Relaxed structures from a DFT study of PH3 adsorbed on AlN(0001), with three F for every four top Al atoms

They can include metastable forms and reference structures, such as a clean host or a free molecule. Learned potentials proposed many of the starting structures, and made any amorphous part.

A slab (Al48F9H12N48P), relaxed in r2SCAN+rVV10 with the first 57 atoms held:
118
Lattice="10.7517 0 0 -5.3759 9.3113 0 0 0 28" pbc="T T F"
H 1.787 0.009 5
H -0.885 1.552 5
H 1.787 3.095 5
H 7.163 3.113 5
H 4.49 4.655 5
H 1.787 6.216 5
H 7.163 6.198 5
H -0.885 7.759 5
H 1.787 9.302 5
N 7.169 0.002 6.022
N 4.48 1.552 6.022
N 9.854 1.552 6.023
N 1.793 3.105 6.023
N 7.169 3.102 6.022
N -0.896 4.656 6.022
N 4.478 4.656 6.023
N -3.583 6.209 6.022
N 1.793 6.206 6.023
N -0.898 7.759 6.023
N 4.48 7.759 6.022
N -3.583 9.309 6.023
Al 3.621 0.064 6.586
Al 0.896 1.552 6.617
Al 6.199 1.552 6.586
Al 3.621 3.04 6.586
Al -1.755 3.167 6.586
Al 0.823 4.655 6.586
Al 6.272 4.656 6.617
Al -1.755 6.144 6.586
Al 3.621 6.271 6.586
Al 0.896 7.759 6.617
Al 6.199 7.759 6.586
Al 3.621 9.248 6.586
N 3.584 0 8.481
N 8.96 0 8.481
N 0.896 1.552 8.481
N 6.272 1.552 8.481
N -1.792 3.104 8.481
N 3.584 3.104 8.481
N 0.896 4.656 8.481
N 6.272 4.656 8.481
N -1.792 6.207 8.481
N 3.584 6.207 8.481
N -4.48 7.759 8.481
N 0.896 7.759 8.481
Al 1.792 0 9.069
Al 7.168 0 9.069
Al -0.896 1.552 9.069
Al 4.48 1.552 9.069
Al 1.792 3.104 9.069
Al 7.168 3.104 9.069
Al -0.896 4.656 9.069
Al 4.48 4.656 9.069
Al -3.584 6.207 9.069
Al 1.792 6.207 9.069
Al -0.896 7.759 9.069
Al 4.48 7.759 9.069
N -0.88 1.54 10.945
N 7.167 3.103 10.93
N 4.454 4.652 10.927
N 7.163 6.208 10.934
N -0.884 7.773 10.944
N 7.172 0.011 10.963
N 4.489 1.552 10.965
N 1.781 3.097 10.959
N -0.894 4.659 10.955
N 1.784 6.215 10.951
N 4.488 7.754 10.963
N -3.581 9.302 10.973
Al 8.961 3.082 11.509
Al 6.244 4.653 11.488
Al -1.796 6.233 11.511
Al 3.592 0.005 11.601
Al 0.902 1.54 11.608
Al 6.279 1.566 11.601
Al 3.576 3.096 11.579
Al 0.908 4.659 11.559
Al 3.577 6.208 11.568
Al 6.274 7.746 11.606
Al 0.903 7.773 11.584
Al 3.593 9.306 11.589
N 6.203 4.647 13.317
N -1.783 3.096 13.381
N -1.797 6.227 13.387
N 3.555 6.195 13.442
N 0.905 1.53 13.496
N 6.32 1.629 13.51
N 3.559 3.098 13.451
N 0.864 4.673 13.472
N 6.299 7.678 13.521
N 0.912 7.784 13.46
N -1.762 9.306 13.485
N 3.611 9.306 13.465
Al -0.944 4.662 13.816
Al 7.206 3.236 13.987
Al 4.459 4.644 14.025
Al 7.189 6.068 13.983
Al 7.196 0.034 14.101
Al -0.892 1.547 14.089
Al 4.492 1.573 14.117
Al 1.788 3.093 14.105
Al 1.788 6.231 14.068
Al 4.475 7.733 14.1
Al -0.874 7.758 14.08
Al -3.56 9.277 14.127
F 7.792 4.66 15.212
F 9.665 1.862 15.709
F 1.749 3.369 15.748
F 4.766 4.702 15.664
F -0.803 7.3 15.693
F 7.139 -0.001 15.757
F 4.516 1.611 15.766
F 4.324 7.645 15.755
F -3.567 9.165 15.775
P 1.863 6.181 16.506
H 2.99 5.532 17.024
H 0.79 5.51 17.107
H 1.852 7.446 17.104

A slab (Al48F9H9N48), relaxed in r2SCAN+rVV10 with the first 57 atoms held:
114
Lattice="10.7517 0 0 -5.3759 9.3113 0 0 0 28" pbc="T T F"
H 1.787 0.009 5
H -0.885 1.552 5
H 1.787 3.095 5
H 7.163 3.113 5
H 4.49 4.655 5
H 1.787 6.216 5
H 7.163 6.198 5
H -0.885 7.759 5
H 1.787 9.302 5
N 7.169 0.002 6.022
N 4.48 1.552 6.022
N 9.854 1.552 6.023
N 1.793 3.105 6.023
N 7.169 3.102 6.022
N -0.896 4.656 6.022
N 4.478 4.656 6.023
N -3.583 6.209 6.022
N 1.793 6.206 6.023
N -0.898 7.759 6.023
N 4.48 7.759 6.022
N -3.583 9.309 6.023
Al 3.621 0.064 6.586
Al 0.896 1.552 6.617
Al 6.199 1.552 6.586
Al 3.621 3.04 6.586
Al -1.755 3.167 6.586
Al 0.823 4.655 6.586
Al 6.272 4.656 6.617
Al -1.755 6.144 6.586
Al 3.621 6.271 6.586
Al 0.896 7.759 6.617
Al 6.199 7.759 6.586
Al 3.621 9.248 6.586
N 3.584 0 8.481
N 8.96 0 8.481
N 0.896 1.552 8.481
N 6.272 1.552 8.481
N -1.792 3.104 8.481
N 3.584 3.104 8.481
N 0.896 4.656 8.481
N 6.272 4.656 8.481
N -1.792 6.207 8.481
N 3.584 6.207 8.481
N -4.48 7.759 8.481
N 0.896 7.759 8.481
Al 1.792 0 9.069
Al 7.168 0 9.069
Al -0.896 1.552 9.069
Al 4.48 1.552 9.069
Al 1.792 3.104 9.069
Al 7.168 3.104 9.069
Al -0.896 4.656 9.069
Al 4.48 4.656 9.069
Al -3.584 6.207 9.069
Al 1.792 6.207 9.069
Al -0.896 7.759 9.069
Al 4.48 7.759 9.069
N 4.489 1.535 10.912
N 1.784 3.102 10.924
N 4.486 4.662 10.916
N -0.874 7.736 10.939
N 1.785 0.021 10.957
N 9.845 1.563 10.975
N 7.149 3.106 10.963
N -0.916 4.636 10.963
N -3.584 6.234 10.955
N 1.803 6.201 10.976
N 4.496 7.763 10.974
N 1.794 9.3 10.961
Al 3.593 3.096 11.475
Al 0.879 4.633 11.544
Al -1.776 9.295 11.505
Al 8.964 -0.001 11.601
Al 6.257 1.538 11.566
Al 0.887 1.579 11.586
Al 8.923 3.1 11.627
Al 6.261 4.684 11.551
Al -1.793 6.2 11.582
Al 3.621 6.198 11.572
Al -4.465 7.788 11.618
Al 0.903 7.756 11.586
N 3.609 3.061 13.288
N -1.74 9.263 13.345
N 0.878 4.621 13.425
N 6.222 4.733 13.399
N 6.211 1.51 13.455
N 0.9 1.637 13.479
N -1.789 6.193 13.455
N 3.631 6.168 13.474
N 0.928 7.712 13.505
N 3.587 9.307 13.478
N 8.836 3.099 13.563
N -4.426 7.859 13.552
Al 1.831 6.135 13.855
Al 1.904 0.146 13.994
Al 4.386 1.541 14.004
Al 6.956 3.135 14.016
Al 7.173 0 14.105
Al 9.839 1.557 14.125
Al 1.916 3.163 14.061
Al 4.442 4.522 14.116
Al -0.924 4.646 14.107
Al -3.579 6.223 14.087
Al -0.899 7.736 14.063
Al 4.497 7.767 14.123
F 2.889 1.408 15.23
F 5.42 3.272 15.258
F 2.791 4.304 15.28
F 7.082 0.181 15.749
F -0.633 4.68 15.739
F 7.119 5.941 15.722
F -1.068 7.983 15.696
F -0.679 1.493 15.765
F 4.376 7.561 15.763
